Calculated properties

| compound | case | method | remark | result |
|---|---|---|---|---|
| amorphous HfO₂ with 6.7×10¹⁴ OH/cm² | reaction [C8H17S]* + HfCp(NMe2)3 → NMe2* + [C8H17S]Hf(C5H5)(NMe2)2 (HfCp(NMe2)3 = (cyclopentadienyl)tris(dimethylamido)hafnium) at a full inhibitor layer of 1-octanethiol (bound by OctSH + OH* → C8H17S* + H2O; 4.2 per nm²), less one molecule per cell,, surface cell area 1.19 nm², p = 10 Pa | transition-state theory on HSE06-D3(BJ)//r²SCAN+rVV10 | not checked against measurements; from a constrained structure, not a true saddle; one patch of a glass that a learned potential made; with estimated vibrations | Arrhenius activation energy at 250 °C, relative to the adsorbed state 1.31 eV; log k (base 10, k in s⁻¹) for the surface reaction from the adsorbed state at 250 °C -4.6; decadic logarithm of the reverse reaction rate constant, k in s⁻¹, at 250 °C 3.7; log10 γ (γ = reaction probability per collision) at 250 °C -16.4 |
| clean (100)-oriented TiN surface | reaction Mo(cht)(CO)3 → C10H7MoO3* + H* (by C-H scission, on the surface's metal atoms; Mo(cht)(CO)3 = tricarbonyl(cycloheptatriene)molybdenum) at a full inhibitor layer of pyridine (bound by pyridine → C5H4N* + ½ H2; 4.5 per nm²), surface cell area 1.78 nm², p = 10 Pa | transition-state theory on optB88-vdW//r²SCAN+rVV10 | not checked against measurements; a higher saddle may lie on the way; its electronic state is in doubt; with estimated vibrations | Arrhenius activation energy at 250 °C, relative to the adsorbed state 3.13 eV; log k (base 10, k in s⁻¹) for the surface reaction from the adsorbed state at 250 °C -19.3 |